First-principles data

crystal, system, theory, remark, result
β-phase Si₃N₄(0001) with surface group densities of 6.0 nm⁻² (NH₂) and 6.0 nm⁻² (NH), "reaction N-H* + BCl3 → N-BCl2* + HCl (first ligand exchange), A = 1.50 nm² per surface cell", transition-state theory on ωB97M-V//r²SCAN+rVV10, r2SCAN+rVV10 missed its lab check on barriers; the saddle may be that of another motion, "base-10 logarithm of the rate constant (s⁻¹) at 100 °C, with the adsorbed state as the initial state -0.3; base-10 logarithm of the rate constant (s⁻¹) at 200 °C, with the adsorbed state as the initial state 2.5; base-10 logarithm of the rate constant (s⁻¹) at 300 °C, with the adsorbed state as the initial state 4.4; base-10 logarithm of the rate constant (s⁻¹) at 400 °C, with the adsorbed state as the initial state 5.6"
otherwise H-terminated Si(001)-(2×1) with rebonded SB steps, "reaction Ge2H6(g) → GeH3* + GeH3* (dissociative adsorption) at the two atoms of the upper terrace's last dimer (bare Si and bare Si), A = 4.73 nm² per surface cell", transition-state theory on HSE06-D3(BJ)//r²SCAN+rVV10, r2SCAN+rVV10 missed its lab check on barriers, "base-10 logarithm of the rate constant (s⁻¹) at 800 °C, with the adsorbed state as the initial state 10.0; base-10 logarithm of the rate constant (s⁻¹) at 1000 °C, with the adsorbed state as the initial state 10.4"